Computed values

Crystal  Space group  Case  Theory  Remark  Net moment [μB/atom]
L10 CoPt  P4/mmm  (110) surface, 5.6 Å thin film  PBE  -  1.24
Ta  -  (001) thin film, thickness of about 13 Å, with substitution of the outermost Ta by Fe  PBEsol  -  0.43
TiSi  -  (001) film, about 10 Å thick, with Sn for the outermost Si  PBE  -  0.12
wolframite NiWO<sub>4</sub>  -  (001) surface, 7.3 Å thin film  LDA  -  0.32
alpha-Co  -  (0001) surface, 6.0 Å thin film  PBE  -  1.73
Mn3Sn  -  (0001) film, about 8 Å thick, with Fe for the outermost Mn  PBEsol  -  1.36
Ti<sub>3</sub>Pb intermetallic  -  (0001) thin film, thickness of about 10 Å, with substitution of the outermost Pb by In  WC  -  0.25
O3-type NaCrS<sub>2</sub>  -  (11-20) surface, 7.1 Å thin film  HSEsol  -  0.75
NiGa<sub>2</sub>S<sub>4</sub> (nickel gallium sulfide)  P-3m1  -  rev-vdW-DF2  doubtful: the smearing may have much effect on the result  0.26
EuIn<sub>2</sub>Bi<sub>2</sub> intermetallic  P-3m1  (10-10) surface, 9.2 Å thin film  PBEsol  -  1.41
Cr<sub>2</sub>VAs<sub>2</sub>I<sub>2</sub>  C2/m  (001) surface, 18.4 Å thin film  PBEsol  -  1.26
ilmenite-type NiTiO<sub>3</sub>  -  (0001) surface, 4.5 Å thin film  PBEsol  not the ground state  0.40
CrNb<sub>2</sub>CN<sub>2</sub>  Immm  (001) surface, 18.4 Å thin film  PBEsol  -  0.37
fct FePt  -  (101) surface, 4.4 Å thin film  PBE  -  1.81
NiFe  C2/m  (001) surface, 17.0 Å film  vdW-DF-C09  -  1.65
ordered Zn<sub>0.5</sub>Cd<sub>0.5</sub>Ni<sub>2</sub>O<sub>4</sub>  F-43m  -  PBEsol  -  0.28